DFT results

[PBEsol] monoclinic NbLaBa2O6 (C2/m, monoclinic), (010) surface plane, 12.1 Å thick: electron affinity (EA) = 2.4 eV